DFT results

r2SCAN meta-GGA predicts that Mg4CdIn [Amm2] has a theoretical density of 4.10 g/cm^3, a crystal binding energy relative to isolated atoms of 1.81 eV/atom and a DOS at E$_F$ of 0.377 per eV per atom.

r2SCAN+rVV10 gives Lu(SeO$_3$)F [P2$_1$/m, #11] a theoretical density of 5.65 g/cm^3, an energy above the lowest-energy combination of other phases of 23 meV per atom and a crystal binding energy relative to isolated atoms of 5.36 eV/atom.

r2SCAN meta-GGA predicts that Pt2Sc2O7 [Fd-3m] has a theoretical density of 8.20 g/cm^3, an energy above the lowest-energy combination of other phases of -57 meV per atom and a crystal binding energy relative to isolated atoms of 5.72 eV/atom.

r2SCAN meta-GGA gives BaCaNi$_4$P$_4$ [P4/mmm, #123] a theoretical density of 5.47 g/cm^3, an energy above the lowest-energy combination of other phases of 7 meV per atom, a crystal binding energy relative to isolated atoms of 4.53 eV/atom and a DOS at E$_F$ of 0.56 per eV per atom.

DFT (PBEsol) gives LuRh2Sn [I4/mmm] a theoretical density of 12.17 g/cm^3 and a DOS at E$_F$ of 0.32 per eV per atom.

r2SCAN meta-GGA predicts that ZrSi [Fm$\bar{3}$m, #225] has a theoretical density of 5.02 g/cm^3, an energy above the lowest-energy combination of other phases of 231 meV per atom, a crystal binding energy relative to isolated atoms of 5.92 eV/atom and a DOS at E$_F$ of 0.20 per eV per atom. In the lab, ZrSi (phase not stated) shows a density of 5.56 g/cm³ (X-ray).

r2SCAN meta-GGA predicts that Ga3AsS2 [P3m1] has a theoretical density of 4.25 g/cm^3, an energy above the lowest-energy combination of other phases of 71 meV per atom and a crystal binding energy relative to isolated atoms of 3.48 eV/atom.

r2SCAN+rVV10 predicts that Ca$_2$HgN [Cmcm, #63] has a theoretical density of 5.84 g/cm^3, an energy above the lowest-energy combination of other phases of -27 meV per atom, a crystal binding energy relative to isolated atoms of 3.35 eV/atom and a DOS at E$_F$ of 0.41 per eV per atom.